Calculated properties

With r2SCAN, we obtain for hydrogen interstitial (H_i) in low-density amorphous InGaZnO<sub>4</sub>, density 5.24 g/cc (q = -1, hydroxyl, r(O–Ga) = 1.85 Å, r(O–In) = 2.15 Å, r(H···O) = 1.67 Å for the next-nearest O) (remark: a learned potential made the glass; this method's wavenumbers just missed their lab check) a harmonic wavenumber of the O–H stretching mode of 3042 1/cm, an O–H bond length of 0.998 Å and a q<sub>Bader</sub>(H) of 0.64 e.
With PBEsol, we obtain for the band of the O-H stretch of OH bonded to Si (3 modes per cell) at the reacting site before the step O-H* + Si(nPr)(OMe)3 → O-Si(nPr)(OMe)2* + MeOH on OH-terminated α-cristobalite SiO<sub>2</sub>(101) with 4.9 single Si-OH groups per nm² (1.6 nm² surface cell) (remark: such values missed their lab check in r2SCAN+rVV10) an intensity-weighted band center in the harmonic approximation of 3588 1/cm.